Simulation summary

formula  case  functional  remark  Co 2p3/2 core-level binding energy (CLBE, Fermi-level reference, aligned to one measured peak) [eV]
bare Co(0001)  surface Co atom (bonded to 9 Co, and to Al and Cl of the adsorbate; 0.1 Å above the adsorbate-free surface's top heavy atom) beside the adsorbed product of the step AlCl3 → AlCl2* + Cl*, coverage 1.19 per nm²  r²SCAN ΔSCF on r²SCAN+rVV10 geometries  its lab check passed, but had no case like this; its calibration, in a metal, may not carry over; the product may have lower forms; about the mean of a spin-split line  778.27